DFT results

When ordered Cd$_{0.5}$Zn$_{0.5}$Se$_{0.5}$Te$_{0.5}$ (space group P3m1) is calculated with GGA-PBEsol, the D$_{calc}$ is 5.681 g/cm³, the mean nearest-neighbor separation is 2.540 Å, the cell parameter a is 4.292 Å, the lattice parameter c is 7.040 Å and the average distance from the Cd site to its 4 nearest neighbors is 2.681 Å. As measured, NaTaO3 (Pm-3m) has a = 3.929 Å (cubic perovskite). As measured, NaTaO3 (perovskite type, Pnma) has a density of 7.119 g/cm³ (X-ray cell volume). When cubic sodium tantalate (space group Pm$\bar{3}$m) is calculated with GGA-PBE, the D$_{calc}$ is 6.634 g/cm³, the mean nearest-neighbor separation is 2.155 Å, the cell parameter a is 3.980 Å and the average distance from the Na site to its 12 nearest neighbors is 2.814 Å. We ran GGA-PBEsol on AlGaSc$_{2}$S$_{5}$O (space group Cm) and found that its D$_{calc}$ is 3.315 g/cm³, its mean nearest-neighbor separation is 2.244 Å, its cell parameter a is 14.77 Å, its unit-cell edge length b is 3.502 Å, its lattice parameter c is 7.306 Å and its cell angle beta (conventional cell) is 105.8 deg. When LuAlLa$_{2}$O$_{6}$ (space group P3m1) is calculated with GGA-PBE, the D$_{calc}$ is 6.727 g/cm³, the mean nearest-neighbor separation is 2.184 Å, the cell parameter a is 3.709 Å, the lattice parameter c is 11.93 Å and the average distance from the Al site to its 4 nearest neighbors is 2.054 Å. We ran GGA-PBEsol on Ti$_{2}$HfPb$_{3}$O$_{9}$ (space group P4mm) and found that its D$_{calc}$ is 8.836 g/cm³, its mean nearest-neighbor separation is 2.046 Å and its cell parameter a is 3.962 Å. We ran GGA-PBEsol on SrMgTi2O6 (space group P4mm) and found that its D$_{calc}$ is 4.167 g/cm³, its mean nearest-neighbor separation is 1.948 Å, its cell parameter a is 5.427 Å, its lattice parameter c is 4.109 Å and its average distance from the Mg site to its 8 nearest neighbors is 2.477 Å. In the lab, RbF (rock salt, Fm-3m) shows a density of 3.843 g/cm³ (polycrystal). We ran GGA-PBE on RbF (space group P63/mmc) and found that its D$_{calc}$ is 3.043 g/cm³, its mean nearest-neighbor separation is 2.775 Å, its cell parameter a is 4.806 Å, its lattice parameter c is 5.699 Å and its shortest Rb–X distance (X any atom) is 2.775 Å. We ran GGA-PBEsol on C$_{3}$Si$_{3}$N$_{8}$ (space group Pm) and found that its D$_{calc}$ is 3.368 g/cm³, its mean nearest-neighbor separation is 1.529 Å, its cell parameter a is 6.924 Å, its unit-cell edge length b is 2.669 Å, its lattice parameter c is 7.065 Å and its cell angle beta (conventional cell) is 118.7 deg. We ran GGA-PBEsol on ReWSn$_{2}$S$_{8}$ (space group Pmm2) (remark: doubtful: the cells may differ in a second way, such as a distortion that only some of them made, so their differences needn't come from the stated change) and found that its D$_{calc}$ is 5.998 g/cm³, its mean nearest-neighbor separation is 2.316 Å, its cell parameter a is 3.157 Å, its unit-cell edge length b is 9.454 Å, its lattice parameter c is 8.015 Å and its average distance from the Re site to its 6 nearest neighbors is 2.361 Å. Measurements on KCoF3 (cubic perovskite, Pm-3m) at ambient pressure find a density of 3.821 g/cm³ (298 K, X-ray density). When KCoF3 (space group P4/mmm) (at 6 GPa) is calculated with r²SCAN, the D$_{calc}$ is 4.164 g/cm³, the mean nearest-neighbor separation is 2.138 Å, the distance from potassium to the closest atom in its first coordination shell is 2.787 Å, the longest center-to-vertex distance in the K coordination polyhedron is 2.800 Å and the ΔV/V is -5.787 %. When MoP2 (space group P63/mmc) is calculated with r²SCAN, the D$_{calc}$ is 5.793 g/cm³, the mean nearest-neighbor separation is 2.431 Å, the cell parameter a is 3.954 Å, the lattice parameter c is 13.37 Å and the average distance from the P site to its 3 nearest neighbors is 2.408 Å. When ordered SrHf$_{0.5}$Ti$_{0.5}$O$_{3}$ (space group Fm$\bar{3}$m) (under uniaxial strain of -2.4% in the [001] direction) is calculated with GGA-PBE, the D$_{calc}$ is 6.317 g/cm³, the mean nearest-neighbor separation is 2.139 Å, the distance from titanium to the closest atom in its first coordination shell is 1.914 Å, the longest center-to-vertex distance in the Ti coordination polyhedron is 1.986 Å and the ⟨ε$_{⊥}$⟩ is 0.538 %.